crystal & symmetry & method & result \\
\hline
Fe$_{2}$O$_{2}$(TeO$_{3}$) & P2$_{1}$/c, no. 14 & derived from the RPA on the spins' coupling (on r2SCAN+U's orbitals) & E$_{FM}$ − E$_{AFM}$ for the lowest antiparallel configuration (RPA) 128 meV per magnetic atom \\
Ba$_{3}$Sb$_{2}$P & P-62m, no. 189 & r2SCAN & ρ 4.75 g/cm3; decomposition energy (negative if stable) 22 meV/atom; cohesive energy E$_{c}$ 3.66 eV per atom \\
CoBe$_{3}$(213) & I4/mmm, no. 139 & r2SCAN & specific surface energy 2.74 J/m² \\
Sb3O4F & P21/c & r2SCAN & volume per atom 17.4 Å^3/atom \\
CaSc$_{2}$Te$_{4}$ & P2/m, no. 10 & HSE06 & calculated band gap E$_{g}$ 0.85 eV \\
La$_{3}$Ge(111) & P4$_{2}$/n, no. 86 & PBEsol & electron work function 2.84 eV \\
NbAu$_{8}$(100) & I4/mmm, no. 139 & r2SCAN & electron work function 4.33 eV \\
TlSe-type InGaSe$_{2}$(110) & - & r2SCAN+rVV10 & specific surface energy 0.26 J/m² \\